Calculated properties

GGA-PBEsol run on tetragonal MoSn2 (space group I4/mcm), cadmium dopant on a tin site (Cd(Sn)), 1 in 16 finished: density of electronic states g(E) within roughly 0.4 eV on either side of the Fermi level = 0.538 states/eV per atom
MS0 run on HfNb2WC3 (space group R3m) finished: density of electronic states g(E) within roughly 0.4 eV on either side of the Fermi level = 0.347 states/eV per atom
SCAN+rVV10 run on CaMg6In4 (space group P-6m2), neutral Mg vacancy (11-fold site), 33-atom cell finished: density of electronic states g(E) within roughly 0.4 eV on either side of the Fermi level = 0.364 states/eV per atom
HSE run on Ba3OsRu2Rh3P6 (space group F222) finished: density of electronic states g(E) within roughly 0.4 eV on either side of the Fermi level = 0.286 states/eV per atom, energy of mixing ΔE_mix (reference states: BaRuRhP2 and BaOsRhP2, both in space group I-4m2) = -2.031 meV/atom
HSE run on tetragonal As2Sc3Te (space group I4/mmm), neutral scandium self-interstitial (Sc(i)), 30-atom cell finished: density of electronic states g(E) within roughly 0.4 eV on either side of the Fermi level = 0.385 states/eV per atom
HISS run on La8Ru3Pt2 (space group P-1), neutral Pt-on-La antisite (site 2 of 4), 26-atom cell finished: density of electronic states g(E) within roughly 0.4 eV on either side of the Fermi level = 0.476 states/eV per atom
r2SCAN+SOC run on trigonal BaBiO6Pt (space group P312), fluorine dopant on an oxygen site (F(O)), 1 in 18 finished: density of electronic states g(E) within roughly 0.4 eV on either side of the Fermi level = 0.419 states/eV per atom
r2SCAN+SOC run on Ir3Ni (space group Pmmm) finished: density of electronic states g(E) within roughly 0.4 eV on either side of the Fermi level = 1.103 states/eV per atom
GGA-PBEsol run on NbIr3 (space group Pm-3m), Cr substituting for Ir, 1 in 24 finished: density of electronic states g(E) within roughly 0.4 eV on either side of the Fermi level = 0.491 states/eV per atom, spin polarization ratio near the Fermi energy = -0.38 %, total magnetic moment per cell = 1.495 Bohr magnetons, highest spin magnetic moment among all atomic sites = 1.423 Bohr magnetons
MS2 run on Ni5Ge2 (space group Cccm), neutral Ni-on-Ge antisite, 28-atom cell finished: density of electronic states g(E) within roughly 0.4 eV on either side of the Fermi level = 0.899 states/eV per atom
HSE run on hexagonal AgC2Nb4Sn (space group P-6m2) finished: density of electronic states g(E) within roughly 0.4 eV on either side of the Fermi level = 0.429 states/eV per atom
SG4 run on orthorhombic Mo5N4Ti2V (space group Pmm2), neutral titanium-on-molybdenum antisite (Ti(Mo)) (site 1 of 5), 24-atom cell finished: density of electronic states g(E) within roughly 0.4 eV on either side of the Fermi level = 0.556 states/eV per atom